DFT (r2SCAN) predicts that MgTiB4 (P6/mmm) has a mass per unit volume of 3.54 g/cm³, an energy relative to the most stable decomposition products of 5 meV/atom, a cohesive energy of 5.84 eV per atom and a density of states at the Fermi level of 0.15 per eV per atom.

DFT (r2SCAN) gives SrW2O7 (P21/c) a magnetization M of 0.00 Bohr magnetons per atom.